First-principles data

At the r2SCAN level, a neutral Al-on-Mg antisite in MgAl<sub>2</sub>GeN<sub>4</sub> (I-42m) (40-atom cell) shows a mean outward relaxation of the nearest neighbours around the defect of -0.133 Å and a displacement d<sub>max</sub> of the most displaced host atom of 0.133 Å.

According to HSE06, YRu<sub>2</sub>CP (Cmcm) has an average DOS within approximately ±0.4 eV of the Fermi level of 0.280 states/eV per atom.

According to PBEsol, a slab model of the (10-10) surface of MgZrAl (about 14 Å thick (on the ordered crystal's own axes)) has a vacuum work function of 3.88 eV.

According to SOGGA, Ge replacing Al (next to 8 Al and 4 Ta) in TiTaNiAl<sub>5</sub> (P4/mmm) (1 in 20) has an average DOS within approximately ±0.4 eV of the Fermi level of 0.715 states/eV per atom, a spin polarization around the Fermi energy of 0.96 %, a M<sub>tot</sub> per cell of 4.202 μ_B and a maximum atom-resolved spin moment of 0.423 μ_B.

At the LDA level, IrRh<sub>6</sub>Zn (P4/mmm) shows an average DOS within approximately ±0.4 eV of the Fermi level of 1.091 states/eV per atom.

According to r2SCAN, a neutral Zn-on-Au antisite (site 5 of 5) in Au<sub>12</sub>AgZn<sub>3</sub> (P4/mmm) (32-atom cell) has a mean outward relaxation of the nearest neighbours around the defect of -0.052 Å and a displacement d<sub>max</sub> of the most displaced host atom of 0.281 Å.

According to HSE06, ordered Zr<sub>3</sub>NiSi<sub>2.5</sub>Ge<sub>0.5</sub> (P1) (close pair) has an average DOS within approximately ±0.4 eV of the Fermi level of 0.353 states/eV per atom.

At the MACE-MPA-0 (machine-learned potential) level, Se replacing Cu in CuAl<sub>2</sub>O<sub>4</sub> (I4<sub>1</sub>/amd) (1 in 4) shows a substitution energy of 2.74 eV.

According to HSEsol, Ta substituting for Y in beta-Y2Si2O7 (C2/m) (1 in 6) has a calculated widest band gap in the vicinity of the Fermi level of 4.625 eV, a calculated HOMO-LUMO gap of 1.577 eV, a M<sub>tot</sub> per cell of 2 μ_B and a maximum atom-resolved spin moment of 1.010 μ_B.

According to WC, a neutral vacant Ca site in CaZrF<sub>6</sub> (Cmme) (32-atom cell, from the pure elements) (remark: doubtful: it includes the strain energy of another functional's geometry) has a defect formation energy of 14.32 eV.

At the BLYP level, the (100) face of Mo<sub>3</sub>CrC<sub>4</sub> (Imm2) (5.7 Å film) shows a vacuum work function of 3.77 eV.

According to HSE06, a neutral vacant Pt site in PtPdAgB (R3m) (28-atom cell, from the pure elements) (remark: doubtful: it includes the strain energy of another functional's geometry) has a defect formation energy of 1.71 eV.

At the LDA+SOC level, the (0001) face of IrZn<sub>2</sub>Ge (P6<sub>3</sub>/mmc) (8.2 Å film) shows a surface energy σ of 1.30 J/m2.

At the r2SCAN+rVV10 level, a neutral Ni-on-Cr antisite in CrNi<sub>2</sub> (I4/mmm) (27-atom cell) shows an average DOS within approximately ±0.4 eV of the Fermi level of 1.170 states/eV per atom.

According to r2SCAN, the (010) surface of Sc2HfNiCu2Al3 (Amm2) (12.0 Å film) has a vacuum work function of 3.58 eV.

According to HSE06, Au<sub>3</sub>Ag<sub>2</sub>In<sub>3</sub> (P6<sub>3</sub>/mcm) has an average DOS within approximately ±0.4 eV of the Fermi level of 0.236 states/eV per atom.

According to AM05, a neutral Ni vacancy (next to 8 Ni and 4 Sb) in HfNi6Sb (P4/mmm) (32-atom cell) has an average DOS within approximately ±0.4 eV of the Fermi level of 0.564 states/eV per atom.

According to MS0, ordered In<sub>0.4</sub>Ga<sub>0.6</sub>P<sub>0.4</sub>Sb<sub>0.6</sub> (Cm) has a calculated HOMO-LUMO gap of 0.129 eV.

At the PBEsol level, AuSn<sub>4</sub>Sb<sub>2</sub> (C2/m) shows a ΔH<sub>f</sub> of 0.00 eV per atom.

At the PBEsol level, MoSiGe (Cmmm) shows a volume per atom of 14.1 Å³ per atom.

According to PBEsol, Ni substituting for Ru in Ru (Fm-3m) (1 in 27) has a substitution energy of 0.15 eV.

At the WC level, the (101) surface of KTlCl4 (I41/a) (12.6 Å film) shows an E<sub>vac</sub> − E<sub>CBM</sub> of 4.67 eV.

At the PBEsol level, Zr replacing Hf (site 3 of 4) in ordered HfTa<sub>0.25</sub>Nb<sub>0.75</sub>N<sub>2</sub> (Pm) (1 in 8) shows an average DOS within approximately ±0.4 eV of the Fermi level of 0.277 states/eV per atom.

According to r2SCAN+D3(BJ)-ATM, the (111) face of Pd<sub>2</sub>P (Fm-3m) (13.0 Å film) (remark: doubtful) has an average DOS within approximately ±0.2 eV of the Fermi level of 0.599 states/eV per atom.

According to HSE06, the (010) face of Mn<sub>2</sub>Ag<sub>2</sub>AlS<sub>6</sub> (C2/m) (10.1 Å film) (remark: doubtful) has an E<sub>vac</sub> − E<sub>CBM</sub> of 5.28 eV.

At the LDA level, the (010) face of Bi<sub>3</sub>InTe<sub>6</sub> (Cmc2<sub>1</sub>) (7.6 Å film) shows a valence band maximum below the vacuum level of 5.26 eV.

According to PBEsol, Pb<sub>3</sub>Sn<sub>3</sub>Se<sub>2</sub>Te<sub>4</sub> (P-1) has a unit cell dimension a of 4.414 Å, a lattice parameter b of 8.857 Å and a lattice parameter c of 9.910 Å.

According to EAM (force field), PtPd2Cu (Cmcm) (remark: without LO-TO splitting) has a highest optical phonon frequency at Γ of 226 cm-1.

According to r2SCAN, the (001) face of rutile-type PdF<sub>2</sub> (6.9 Å film) has an average DOS within approximately ±0.2 eV of the Fermi level of 0.781 states/eV per atom.

At the PET-OMat-S (machine-learned potential) level, the (100) face of V<sub>4</sub>Ru<sub>4</sub>Ni<sub>5</sub> (I4/m) (9.2 Å film) shows a surface energy σ of 2.79 J/m2.

According to PET-OMat-S (machine-learned potential), Ta2RuPt (C2/m) (remark: without LO-TO splitting) has a highest optical phonon frequency at Γ of 198 cm-1.

At the BEEF-vdW level, Ag substituting for Cu in MnCuGa (P63/mmc) (1 in 12) (remark: doubtful: it includes the strain energy of another functional's geometry) shows a substitution energy of 0.78 eV.